First-principles data

Within r²SCAN, Ti replacing Al at a screw-type threading dislocation with a c-type Burgers vector in AlN in P6$_{3}$mc (b = [0001], line direction [0001], lowest-energy core found, one defect every 10.0 Å along the line) is found to have a distance between Ti and its closest neighboring atom at the core, charge 0 of 2.10 Å, a Löwdin charge on Ti at the dislocation core in charge state 0 of 1.31 e, a m$_{Hirshfeld}$(Ti) at the dislocation core, q = 0 of 0.86 μB, a distance from the dislocation core center to the most stable site, q = 0 of 1.9 Å and a Voronoi excess volume, before segregation, of its most favourable core site at charge 0 of 18.8 %. Within r²SCAN, Ti_i in amorphous La$_{2}$O$_{3}$ (charge +4 e, most stable site in each amorphous cell, cell-averaged) (remark: this method missed its lab check; a learned potential made the glass) is found to have a shortest interatomic distance from Ti of 1.81 Å. Ti_Co at an edge ⟨a⟩ dislocation with a prismatic glide plane in Co in P6$_{3}$/mmc (Burgers vector b = 1/3⟨11-20⟩, dislocation line ∥ [0001], glide plane (1$\bar{1}$00), defect spacing along the line 8.2 Å) was studied in RPBE, where its distance between Ti and its closest neighboring atom at the core equals 2.48 Å, its net charge of Ti at the dislocation core from Löwdin population analysis equals 0.19 e, its Hirshfeld magnetic moment of Ti at the dislocation core equals 0.83 μB, its distance of the lowest-energy site from the dislocation core centre equals 1.4 Å and its excess Voronoi volume of the lowest-energy site, evaluated in the undecorated dislocation core equals 18.3 %.